HSE06 hybrid DFT gives a random solid solution of CaV₀.₆₂₅Ti₀.₃₇₅O₃ (space group Pnma) a calculated VBM–CBM gap of 1.80 eV.